Calculated properties

GGA-PBEsol gives KLaSe2 (P6_3/mmc) (remark: without LO-TO splitting) an ω_max(Γ) of 189 cm^-1.

GGA-PBEsol gives GeLaZr (P4/nmm) (remark: without LO-TO splitting) an ω_max(Γ) of 217 cm^-1.

r²SCAN gives Rb3TeO3F3 (R3) (remark: without LO-TO splitting) an ω_max(Γ) of 779 cm^-1.

PET-OMat-S (machine-learned potential) predicts that AuIn2Ti (P4/mmm) (-3.6% axial strain along [001] at fixed cross-section) (remark: without LO-TO splitting) has an ω_max(Γ) of 229 cm^-1.

MACE-MPA-0 (machine-learned potential) predicts that InLiO4Zn2 (I-42m) (remark: without LO-TO splitting) has an ω_max(Γ) of 537 cm^-1.

GGA-PBEsol gives CaSn2S3 (I4/mmm) (remark: without LO-TO splitting) an ω_max(Γ) of 218 cm^-1.

GGA-PBEsol predicts that Fe3NiZr8 (P422) (remark: without LO-TO splitting) has an ω_max(Γ) of 259 cm^-1.

GGA-PBEsol predicts that BiGaO4 (Cmmm) (strained +4.5% in shear between [100] and [001]) (remark: without LO-TO splitting) has an ω_max(Γ) of 677 cm^-1.